DFT results

formula  symmetry  functional  remark  incompressibility [GPa]  measured
Bi₅InEu₂  I4/mmm  HSE06  not the ground state  45  -
V6PtAl  Pm-3  r²SCAN  -  207  -
PdAu6Al  I4/mmm  PET-OMat-S (machine-learned potential)  -  133  -
Al₃Ga₂InP₆  P3m1  PBEsol  -  82  -
Ag₃SeH  Pm-3m  PBEsol  -  100  -
PbCsI₃  Cmcm  PBEsol  -  15  PbCsI3 (orthorhombic Pnma): bulk modulus 27.7 GPa (298 K, synchrotron XRD)
infinite-layer NiYO₂  P4/mmm  r²SCAN  doubtful  174  -
CuUSb  P6₃/mmc  MACE-MPA-0 (machine-learned potential)  doubtful: the cell is unstable against strain in DFT  86  -
PdRuAs  F-43m  PET-OMat-S (machine-learned potential)  -  173  -
TlGdSe₂  R-3m  PBEsol  -  44  -
Nb₄Ta₃Hf  I4₁/amd  PET-OMat-S (machine-learned potential)  -  157  -
TlCaSbCl6  P312  PET-OMat-S (machine-learned potential)  -  14  -